DFT results

Rb₂Pt₃Se₄ in R3̄m | r2SCAN+rVV10 | magnetization M: 0.0 μB per atom
Ba₂CrNpO₆ in P4/mbm | r2SCAN | magnetization M: 0.0 μB per atom